Computed values

| crystal | symmetry | system | theory | remark | result | expt. |
|---|---|---|---|---|---|---|
| RbTeSeO$_6$ | #74 | - | SevenNet-l3i5 (machine-learned potential) | - | lowest optical-branch frequency at the BZ center (negative for an imaginary mode) 58.22 cm-1 | - |
| ordered W$_{0.5}$Mo$_{0.5}$Te$_2$ | - | isolated sheet, strained +1.6% along both in-plane axes | r²SCAN | without LO-TO splitting | highest phonon wavenumber at q = 0 (without LO–TO splitting) 280 cm-1 | - |
| Zr$_2$Ba$_2$N$_3$F$_3$ | #115 | - | PBE | - | unit-cell edge length a 4.273 angstrom; c-axis lattice parameter 8.852 angstrom; mass density 5.713 g/cm³; mean nearest-neighbour distance 2.312 angstrom | - |
| monoclinic C₂GaV | Cm, No. 8 | - | r²SCAN | - | conduction-band effective mass 1.30 mₑ | - |
| GaFe$_3$Ti$_2$ | #194 | - | PBEsol | - | magnetization M 0.5 μ_B/atom | - |
| orthorhombic Y-114 (BaYCo₄O₇) | Cmc2₁ | - | r²SCAN | - | computed band gap on the k-point mesh, which may exceed the true gap (0 if below 0.1 eV) 0.00 eV | - |
| TiSi$_3$O$_8$ | #42 | - | PBE | - | computed energy gap 4.3 eV | - |
| InAuBa$_2$Cl$_8$ | #99 | at 2 GPa | PBE+D4 | doubtful | electronic DOS in a window of about ±0.4 eV centered on the Fermi energy 0.175 states/eV per atom | - |
| Ga$_3$YO$_6$ | #146 | - | PBE | - | unit-cell edge length a 5.249 angstrom; c-axis lattice parameter 13.93 angstrom; mass density 5.907 g/cm³; mean nearest-neighbour distance 1.984 angstrom; shortest Y–neighbor distance in the first coordination shell 2.186 angstrom; largest Y–ligand distance in the first coordination shell 2.392 angstrom | - |
| Ni$_2$Pt | #139 | - | PBEsol | - | computed energy gap 0.0 eV | - |
| TiMnCu$_2$S$_4$ | #121 | - | PBEsol | not the ground state | ΔE$_f$ -0.7 eV atom⁻¹ | - |
| 2H-AlN | - | - | HSE06 | - | computed energy gap 5.7 eV | band gap 6.2 eV (2H, 300 K) |